Calculated properties

| Compound | Space group | Case | Method | Remark | Result |
|---|---|---|---|---|---|
| Mo | Im-3m | randomly placed Ta atoms on Mo sites, 12.0 per 100 lattice sites | PBEsol | - | typical nearest-neighbour Ta–Ta separation 2.95 Å; typical nearest-neighbor distance from Ta to Mo 2.71 Å; typical nearest-neighbour Mo–Mo separation 2.69 Å |
| BN | F-43m, no. 216 | S_i diffusion, path: the lowest for long-range travel, charge 0 | HSE06 | not checked against measurements | lowest eigenvalue of the saddle-point elastic dipole tensor relative to the orientation-averaged ground state (positive for lattice expansion) -25.3 eV; second-largest eigenvalue of the migration dipole tensor P_sad − ⟨Pgs⟩, ground state averaged over its orientations, positive sign for dilation -3.2 eV; largest eigenvalue of ΔPij = Pij(saddle) − ⟨Pij(ground state)⟩ averaged over orientations (positive for lattice expansion) 23.1 eV |
| layered hexagonal GaN co-doped with 12.5 cat% Li and 25 cat% Si, held flat | - | relaxed lattice parameters and positions (zero stress), one Ga30Si12Li6N48 SQS, no configurational averaging | PBEsol | not checked against measurements | a lattice parameter 3.300 Å; c-axis length 4.433 Å |
| hydrogen-passivated (2×1) reconstruction of the silicon (001) surface, outside the reaction site | - | reaction GeH3SiH3(g) → GeH2SiH3* + H* (dissociative adsorption) at neighbouring atoms of two dimers in one row (bare Si and bare Si), 2.36 nm² surface cell | HSE06-D3(BJ)//r²SCAN+rVV10 | r2SCAN+rVV10 missed its lab check on barriers | activation barrier from the adsorbed state 0.10 eV; apparent activation energy (TS relative to the separated reactants) -0.52 eV; reverse barrier height Eb,rev 2.43 eV; energetic span of the reaction path (largest rise from any state to a later one) 0.10 eV |
| amorphous In-Ga-Zn oxide (In:Ga:Zn = 2:3:1) | - | O atom (bonded to 1 In and 2 Ga at 1.81 to 2.20 Å), defect-free, quenched sample 4 | LAK on r²SCAN geometries | such values missed their lab check; a learned potential made the glass | ¹⁷O quadrupole coupling constant (C_Q) 5.19 MHz |
| Ga2O3 in the amorphous state | - | Ga atom (with a share of the trapped electrons; neighbours O at 1.89, 1.90 and 1.93 Å; nearest metal Ga at 2.52 Å; 4.05 Å from the defect) at an O vacancy holding one H (charge -1; as H on metal; the missing O was bonded to 3 Ga; nearest metals Ga at 2.0 Å, Ga at 2.0 Å, Ga at 2.6 Å, Ga at 2.7 Å and Ga at 3.0 Å) | HSE06 ΔSCF on r²SCAN geometries | not checked against measurements; a learned potential made the glass; metals trap two of the electrons; without the cell's charged background, about 0.2 eV higher per unit of positive charge | EB(Ga 2p) − ⟨EB(Ga 2p, defect-free film)⟩ -0.76 eV |
| diamond (C) | - | substitutional Al dopant next to a substitutional Be dopant, minimum-energy configuration at every charge state | HSE06 | - | lowest of the three principal elastic dipole components, charge -1, Fermi level pinned to the VBM (positive = lattice dilation) 7.3 eV; P2 (principal elastic dipole components ordered P1 ≤ P2 ≤ P3, positive = expansive), q = -1, EF = E_VBM 40.0 eV; highest principal component of the elastic dipole tensor, P_max (charge state -1, Fermi level at the valence band maximum, positive for expansion of the host) 40.0 eV |
| 4H-SiC | - | Mg dopant on a Si site next to a vanadium dopant on a Si site, 4H polytype, charge 0, spin 1/2, on the hexagonal site of Si and the quasi-cubic site of Si, about C1 symmetry, nucleus: Si with 4 C at 1.86 to 1.89 Å, 1.86 Å from the atom with the most spin | HSE06 | - | ∫(ρ↑ − ρ↓) dV over the atom's Voronoi cell 0.002 electrons; integrated s spin density inside the atomic PAW sphere -0.003 electrons; p-orbital spin population in the atom's PAW sphere -0.007 electrons; d-orbital spin population in the atom's PAW sphere 0.009 electrons |